r2SCANh run on Tl2TiO3 (Cmcm) finished: cell volume per atom = 16.9 Å³/atom